Compound, Space group, Case, Theory, Result
orthorhombic Al3CuNiRh, Cmcm, -, GGA-PBEsol, density of states within about 0.4 eV of the Fermi level 0.384 states/eV per atom
triclinic WCuS4, P-1, -, DFT-LDA, density of states within about 0.4 eV of the Fermi level 0.413 states/eV per atom
rhombohedral CoFe8Mn3, R32, "uniaxial [1-100] strain of -2.25%, laterally clamped", GGA-PBEsol, "density of states within about 0.4 eV of the Fermi level 1.244 states/eV per atom; energy relative to the unstrained cell 9.566 meV/atom; uniaxial stress, positive in tension -14.06 GPa"
monoclinic VW3O8, C2/m, keeping the Ti3VO8 lattice, SCAN, density of states within about 0.4 eV of the Fermi level 0.607 states/eV per atom
Ga2NAs, Cm, +0.5% biaxial strain in the (001) plane, DFT-LDA, density of states within about 0.4 eV of the Fermi level 0.071 states/eV per atom
C14 Mn2Ta, -, (0001)-plane biaxial strain: +1.6%, r2SCAN meta-GGA, "density of states within about 0.4 eV of the Fermi level 1.376 states/eV per atom; energy relative to the unstrained cell 8.859 meV/atom; mean in-plane stress, positive in tension 6.898 GPa"
hexagonal CrNb2N3, P-6m2, -, GGA-PBEsol, density of states within about 0.4 eV of the Fermi level 0.445 states/eV per atom
SnMo6S8 Chevrel phase, -, -, GFN1-xTB (tight binding), density of states within about 0.4 eV of the Fermi level 0.602 states/eV per atom
LiCu3In2, P-3m1, -, AM05, density of states within about 0.4 eV of the Fermi level 0.353 states/eV per atom
monoclinic MoNbTe4, P2_1/m, -, GGA-PBE, density of states within about 0.4 eV of the Fermi level 0.520 states/eV per atom
monoclinic NbHfN2, C2/m, -, rSCAN, density of states within about 0.4 eV of the Fermi level 0.318 states/eV per atom
hexagonal FeTa3S6, P6_322, uniaxially strained by -1.5% along [0001], AM05, density of states within about 0.4 eV of the Fermi level 0.377 states/eV per atom; spin polarisation near the Fermi level 0.43 %; largest spin moment on one atom 0.067 μB